At the r2SCAN+SOC level, ZrPdIn₂ (space group Cmcm, No. 63) shows a density of states within about 0.2 eV of the Fermi level of 0.548 states/eV per atom. At the r2SCAN+SOC level, a (100) slab of WAlO₄ (space group Cmmm, No. 65) (15.9 Å film) shows a density of states within about 0.2 eV of the Fermi level of 0.102 states/eV per atom. According to HSE06, CoPt₃Ni₂ (space group C2/m, No. 12) has a density of states within about 0.2 eV of the Fermi level of 0.243 states/eV per atom, a spin polarisation near the Fermi level of -1.02 % and a largest spin moment on one atom of 2.380 μB. At the r2SCAN+SOC level, Y2ZrN3 (space group P-3m1) shows a density of states within about 0.2 eV of the Fermi level of 0.184 states/eV per atom. According to TM, a (0001) slab of Mg₄Pt₂Ag (space group R-3m, No. 166) (14.2 Å film) has a density of states within about 0.2 eV of the Fermi level of 0.368 states/eV per atom. At the rev-vdW-DF2 level, Sc3Au2Ga4 (space group C2/m) shows a density of states within about 0.2 eV of the Fermi level of 0.533 states/eV per atom. At the PBEsol level, the (001) surface of ZrTaSi (space group I4/mmm) (7.3 Å film) (remark: doubtful) shows a density of states within about 0.2 eV of the Fermi level of 0.629 states/eV per atom. According to r²SCAN, a (11-20) slab of Ru₂RhCoAl₄ (space group R3m, No. 160) (8.3 Å film) has a density of states within about 0.2 eV of the Fermi level of 0.570 states/eV per atom.